cubic H6LiRb2Sc in No. 225; DFT (r2SCAN) (remark: doubtful); hole effective mass mh* harmonically averaged over directions 1.955 m0